a-In-Ga-O (cation ratio In:Ga = 3:1), Ga atom (bonded to 4 O; 2.36 Å from the defect) at interstitial H (charge -1; as a hydroxyl; nearest metals Ga at 2.4 Å, In at 2.4 Å, In at 2.5 Å, In at 2.7 Å and In at 3.5 Å) by r2SCAN (remark: such values missed their lab check; a learned potential made the glass; metals trap two of the electrons, and in HSE06 such forms are almost never as stable as charge +1; includes a lasting rearrangement of the glass) → nuclear quadrupole coupling constant C_Q of ⁷¹Ga 25.0 MHz, asymmetry ηQ of the quadrupole coupling tensor 0.22
hydrogen-covered germanium (001) 2×1 surface, reaction GeCl4(g) + H* → GeCl3* + HCl(g) (exchange with a surface group; the two bonds swap partners) at a surface Ge atom, in-plane supercell area 2.56 nm² by rev-vdW-DF2//r2SCAN+rVV10 (remark: not checked against measurements) → reaction energy ΔE, separated reactants → separated products -0.55 eV
a-In-Ga-O (cation ratio In:Ga = 1:2), metal with a share of the trapped electrons at an O vacancy (charge 0) by HSE06 on r2SCAN geometries (remark: such values missed their lab check; a learned potential made the glass; some sites may ionize in a larger cell; some sites include a lasting rearrangement of the glass) → mean absolute ⁷¹Ga quadrupolar coupling constant C_Q over 38 sites where that atom is Ga 21.3 MHz, minimum magnitude of C_Q(⁷¹Ga) over 38 such Ga sites 6.6 MHz, max abs(C_Q) of ⁷¹Ga for 38 sites with Ga as that atom 35.9 MHz, SD (1σ) of absolute ⁷¹Ga C_Q values (38 Ga sites) 7.6 MHz, mean ⁷¹Ga NQCC magnitude C_Q, averaged over the 32 sites bonded to 3 O 22.4 MHz, mean ⁷¹Ga NQCC magnitude C_Q, averaged over the 6 sites bonded to 4 O 15.2 MHz
formation of SiH3SiHSiH3* and H* from Si3H8* on the Ni/Si-terminated NiSi(111) slab with CO preadsorbed at a surface density of 8.6 nm⁻², slab cell with a surface area of 1.16 nm² by harmonic transition-state theory on r2SCAN+rVV10//rev-vdW-DF2 (remark: the same calculation in rev-vdW-DF2 missed its lab check on clean surfaces' barriers; the surface itself rearranges; the layer rearranges into a higher form than its reference, and a lower one may exist; the barrier may be too high, as the path starts above the reactants' lowest state) → log10 of the reverse rate constant in s⁻¹ at 300 °C, per site at unit coverages 2.1
palladium silicide in P-62m, #189, unsupported 1.25-nm-thick nanosheet with (0001) faces, made, thickness 7 atomic layers, two mixed Pd/Si surfaces, each cut 1.75 Å above the underlying Pd/Si layer by r2SCAN → optimized spacing between layers 1 and 2, counted from the top surface 1.581 Å, optimized spacing between layers 2 and 3, counted from the top surface 1.788 Å, optimized spacing between layers 3 and 4, counted from the top surface 1.743 Å
4H-silicon carbide in P63mc, #186, defect pair of Be on the Si site and Ti on the Si site, ground-state structure at each charge state q by r2SCAN (remark: not checked against measurements) → P_min (q = -2, EF at VBM), lowest principal value of the elastic dipole tensor Pij (P > 0 for expansion) 4.4 eV, elastic dipole tensor, middle principal component, q = -2, EF at VBM, positive if the defect expands the lattice 7.0 eV, most positive principal value of the elastic dipole tensor for charge state -2, Fermi level pinned at the VBM (positive for an expansive defect) 7.1 eV
amorphous In-Zn oxide (In:Zn = 2:1), O atom (bonded to 2 In and 2 Zn; 3.08 Å from the defect) at an O vacancy (charge 0; the missing O was bonded to 3 In; nearest metals In at 1.6 Å, In at 2.0 Å, In at 2.1 Å, Zn at 3.6 Å and Zn at 3.6 Å) by LAK on r2SCAN geometries (remark: such values missed their lab check; a learned potential made the glass) → C_Q (e²qQ/h) of ¹⁷O -3.73 MHz
ScSi thermal ALD (ScCl3 pulse, then SiH2Cl2 pulse) on the Sc/Si-terminated (010) face of ScSi, axes c < a < b, doses: 10 Pa for 2 s then 100 Pa for 10 s, with 5 s purges by a mean-field microkinetic model on rev-vdW-DF2 (worse than guessing on published processes) (remark: this model missed its lab check; the model has no silicide that is richer in Si; saturation is unsure, as dense layers rebuild the surface; no growth of ScSi; that may be false, as this functional puts deposition too far uphill) → net Sc atom uptake per ALD cycle at 400 °C 0.00 atoms/nm²
Mo(110) (clean), band of the torsion of CH3 bonded to two Mo and Pt (mixed with the symmetric Mo-C stretch of CH3 bonded to two Mo and Pt; one mode per cell) at the reacting site after the step Pt(MeCp)Me3 → Pt(MeCp)Me2* + Me*, 1.1 nm² per periodic cell by PBEsol (remark: not checked against measurements; other bonds also changed, which the equation doesn't show; the product may have lower forms) → IR band intensity per simulation cell (electric field along the surface normal) 0.1 km/mol
amorphous mixed oxide of indium, gallium and zinc in the atomic proportions 1:3:2, O atom (bonded to 2 Ga and 1 Zn at 1.86 to 1.99 Å), quenched structure 6, no defects by r2SCAN with semicore states (remark: such values missed their lab check; a learned potential made the glass) → C_Q (e²qQ/h) of ¹⁷O 4.75 MHz
CH on the Si-terminated tetragonal WSi2(112) surface at an initial F coverage of 4.8 atoms/nm², slab cell with a surface area of 1.24 nm² by r2SCAN+rVV10//rev-vdW-DF2 (remark: the same calculation in rev-vdW-DF2 missed its lab check on clean surfaces) → E_f (vs. CH4(g), H2(g)) 0.91 eV
interstitial H in amorphous In-Ga-Sn oxide (In:Ga:Sn = 4:1:1), mean over sites by DD-PBE0 (remark: a learned potential made the glass; not checked against measurements) → E_CBM − ε(+1/-1) (hydride only for q = -1) -1.06 eV
oxygen vacancy (V_O) close to the interface between amorphous ZrO2 and amorphous Al2O3, distance from interface 1 into the amorphous Al2O3: 0.1 Å by HISS (remark: one site in one model; a metastable level in HSE06; the glass itself may hold the carrier; includes a wider rearrangement of the stack; a lower structure may be missing; the same calculation in HSE06 missed its lab check) → (+2/+1) charge transition level above the a-ZrO2 VBM 5.33 eV
bond-breaking step CH3OH* → CH3* + OH* on Ru(0001) with a pre-adsorbed (Cp) layer of 1.9 nm⁻², slab cell with a surface area of 1.59 nm² by RPBE//rev-vdW-DF2 (remark: the reactant is unbound in this method, so this means little) → intrinsic activation energy of the surface step, from the adsorbed reactant 1.69 eV
a-SiO2 with 2.1 OSiMe3/nm² and 2.1 OH/nm², surface Si atom (bonded to O and 2 C, and to O of the adsorbate; 1.2 Å below the adsorbate-free surface's top heavy atom) beside reacted EtCOOH (turned into C4H9O2 (with CH3 from the slab, on Si)), surface coverage 0.69 nm⁻² by r2SCAN ΔSCF on r2SCAN+rVV10 geometries (remark: its lab check passed, but had no case like this; one small patch, and a learned potential made the glass; the surface is metastable, as it has a lower form; other products may be lower) → binding energy Eb of the silicon 2p3/2 level with respect to the vacuum level of the surface without adsorbates (calibrated to one measured line) 106.21 eV, Si 2p3/2 core-level shift with respect to the substrate line -2.17 eV, ΔBE_initial(Si 2p3/2) vs. substrate peak -1.96 eV, Si 2p3/2 XPS shift due to final-state effects, measured from the substrate's own peak -0.21 eV
C on As's site with added H near the interface of Al2O3 on As-terminated In0.5Ga0.5As(001), depth 3.8 Å in the In0.5Ga0.5As, upper As-terminated (001) face against Al2O3, interface 1 by r2SCAN (remark: one site in one model; one charge is only metastable; the same calculation in HSE06 missed its lab check) → thermodynamic charge-state transition energy (0/-1) from the valence band top of In0.5Ga0.5As 0.87 eV, thermodynamic charge-state transition energy (0/-2) from the valence band top of In0.5Ga0.5As 0.78 eV, thermodynamic charge-state transition energy (-1/-2) from the valence band top of In0.5Ga0.5As 0.69 eV
the aqueous cleavage of the Si-Si bond of SiF2-Si on an edge of a ten-atom cage cut from silicon and capped with H, as on a (100) face (a cluster model of silicon) by HF with H3O⁺, 3 further explicit waters, etchant at 1 mol/L, its parts already together, associative path by LC-ωPBE-D3(BJ)/SMD//B3LYP-D4 (remark: this method missed its lab check; B3LYP-D4 and ωB97M-V disagree, so the saddle may be misplaced) → Gibbs free energy barrier at 25 °C (largest rise from the reactants or any preceding minimum) 120.6 kJ mol⁻¹, log10 of the per-bond transition state theory rate in s⁻¹ at 25 °C with 1 M preformed etchant complex -8.3
fluorinated hexagonal La2O3(0001), with 15.0 F per nm², band of the antisymmetric La-O stretch of O bonded to three La (one mode per cell), 1.2 nm² per periodic cell by PBEsol (remark: not checked against measurements; one of several forms of this termination) → IR band intensity per simulation cell (electric field along the surface normal) 47 km/mol
an O vacancy near the interface of HfSiO4 on Si(001), 2.9 Å into the amorphous HfSiO4 from interface 2, the lower (001) face of Si against HfSiO4, at a site bonded to 3 Hf, Fermi level at the VBM of Si, against O2 molecules by HISS (remark: one site in one model; includes a wider rearrangement of the stack; not converged with the cell's size; not checked against measurements) → E_form(q = 0) 5.11 eV
single chromium adatom at a close-packed step of Au(100) by transition-state theory on RPBE with r2SCAN+rVV10's prefactor (remark: the same calculation in r2SCAN+rVV10 missed its lab check on barriers) → on-terrace surface-diffusion hopping rate per path at 25 °C 42 s⁻¹, on-terrace surface-diffusion hopping rate per path at 100 °C 6700 s⁻¹, on-terrace surface-diffusion hopping rate per path at 250 °C 2.2e+06 s⁻¹, on-terrace surface-diffusion hopping rate per path at 400 °C 5.5e+07 s⁻¹
zirconium disilicide in Cmcm, #63, free-standing [001] nanowire (d = 0.42 nm), 3 atoms/cell, cell formula ZrSi2 by r2SCAN (remark: magnetic here, unlike the bulk, perhaps spuriously) → average change in bond distances from the unrelaxed bulk cut to the optimized geometry -8.9 %, maximum transverse internuclear separation d_max in the wire 2.7 Å
hafnon (hafnium orthosilicate), Be_i diffusion, path: the lowest for long-range travel along one line, charge +2 by r2SCAN (remark: not checked against measurements) → diffusion barrier 0.36 eV, activation volume for migration (positive when the barrier increases with pressure) 0.6 Å3, strain derivative of the migration barrier for biaxial strain in the (001) plane (tensile positive) -29 meV/%, minimum strain derivative of the migration barrier over orientations, uniaxial stress along [100] (tensile strain positive) -19 meV/%, upper limit over orientations of the slope of hopping barrier versus tensile strain, uniaxial loading along [100] -9 meV/%
Si at the Rh/β-Si3N4 coincidence phase boundary, (111) plane of Rh against (0001) plane of β-Si3N4, 1 solute per 1.56 nm², 25:3 surface unit cell match, twist angle 30°, Si3N4 strain 2% and 2% by RPBE (remark: the same calculation in r2SCAN missed its lab check; an idealized interface, with no sites tried inside the Si3N4; the fracture surfaces are metastable; includes a transfer of charge that parted faces wouldn't have) → change in Griffith work of interfacial separation per solute atom (Rice-Wang, negative if embrittling), solute on the Si3N4 fracture surface 1.96 eV
diamond(111), with one H on each top C atom, after adsorbing 9.1 O per nm², reaction H2O(g) → O(surface) + H2(g), 0.88 nm² cell by RPA@PBEsol//r2SCAN+rVV10 (remark: r2SCAN+rVV10 missed its lab check on metals) → ΔEr averaged over coverage from 0 to this value 0.72 eV
β-Ga2O3 film (C2/m phase, (100) orientation, free-standing, 6 cation layers), indexed on a 12.2 × 3.0 × 5.8 Å cell, 2×1 cell, bare, doped with 1 Sn for Ga and 1 N for O per 35 Å² cell, dopants in the middle layers by r2SCAN+rVV10 (remark: not checked against measurements; the k-mesh can miss a band edge) → higher of the two faces' vacuum levels minus the valence band edge energy 7.14 eV, E_vac − E_VBM at the surface with the lower E_vac 6.97 eV, electron affinity of the surface with the higher vacuum level 4.58 eV, electron affinity Eea of the termination with the lower vacuum energy 4.41 eV, calculated E_gap (counting any surface states) 2.6 eV
wurtzite aluminum nitride in P63mc, #186, defect pair of Mg on the Al site and Si on the Al site, charge +1, spin 1/2, about C1 symmetry, nucleus: Al with 4 N at 1.89 to 1.90 Å, 2.87 Å from the atom with the most spin by PBEsol on HSE06 geometries (remark: the sign means little, as η is near 1) → ²⁷Al nuclear quadrupole coupling constant (NQCC) 1.38 MHz
the reaction SiCl* → Cl* + Si* on Si-terminated NbSi2(10-12) precovered with 3.9 N per nm², 1.53 nm² cell by RPBE//rev-vdW-DF2 (remark: the surface itself rearranges; the layer rearranges into a lower form than its reference; the layer has a lower arrangement that the search missed; the search may have missed a lower arrangement of the layer) → activation barrier for the back reaction starting from separately adsorbed products 0.46 eV
rock-salt magnesia, Os on the Mg site, charge +2, spin 1, about D4h symmetry, nucleus: Os with 6 O at 1.98 to 2.05 Å, part of the defect and with the most spin by DD-PBE0 on HSE06 geometries (remark: transition-metal guests' couplings missed their lab check; the orbital term is left out, and may be large; the isotropic part lacks core polarization) → axial part b of the ¹⁸⁹Os hyperfine interaction (A∥ = a_iso + 2b) 44.6 MHz
Al3Zr in I4/mmm, randomly placed interstitial F atoms, D023 structure, 5.8 per 100 lattice sites by r2SCAN on PBEsol geometries → electronic density of states at the Fermi energy, N(EF) 0.27 states/(eV atom)
bare Rh(111), Si atom (in a molecule with no bond to the surface; bonded to 3 H and N) of intact adsorbed SiH3(NiPr2), coverage 1.01 per nm² by r2SCAN ΔSCF on r2SCAN+rVV10 geometries (remark: not checked against measurements; at best metastable, as a reacted form is lower; the hole is probably overscreened in this small cell; a charge-transfer final state, so the main line may lie higher) → vacuum-referenced Si 2p3/2 BE shift (adsorbate-free substrate's work function added) from the gas-phase SiH3(NiPr2) value for Si with bonds to 3 H and N -0.21 eV, final-state (screening) part of the Si 2p3/2 shift (relative to Si bonded to 3 H and N in gaseous SiH3(NiPr2), after adding the adsorbate-free surface's work function) -1.02 eV
layered hexagonal (held flat) GaN with In on 16.7% of the cation sites, clamped to the wurtzite phase's (0001) plane at +3% biaxial strain, one quasi-random Ga40In8N48 cell by PBEsol (remark: not checked against measurements) → a-axis lattice constant 3.338 Å, lattice parameter c 4.881 Å
AlH2Cl(ads) → AlH2(ads) + Cl(ads) on RuAl(110) with mixed Al/Ru termination by rev-vdW-DF2 (remark: this method puts whole depositions too far uphill) → surface reaction energy ΔE, each adsorbate in its own cell 0.78 eV